Computed values

crystal	case	method	remark	result
bare Si(100) p(2x2) slab with tilted dimers	one impact of a neutral 25 eV Ne atom, incident along the normal, aimed at a point 0.1 Å from the highest Si atom, on a line that passes 0.10 Å from Si at the top and 1.82 Å from Si 1.4 Å below the top, slab at 0 K, depths below the host's highest atom, negative above it	r2SCAN molecular dynamics	one trajectory, not a mean	kinetic energy of the projectile (at 52.3 fs) 0.88 eV
reconstructed adsorbate-free β-Si3N4(0001)	one impact of a neutral 25 eV Ne atom, incident along the normal, aimed at a point 0.1 Å from the highest Si atom, on a line that passes 0.10 Å from Si 0.6 Å below the top and 1.66 Å from N at the top, slab at 0 K, depths below the host's highest atom, negative above it	r2SCAN molecular dynamics	one trajectory, not a mean	kinetic energy of the projectile (at 35.7 fs) 4.67 eV; kinetic energy of the projectile (at 45.1 fs) 4.90 eV; kinetic energy of the projectile (at 54.4 fs) 4.91 eV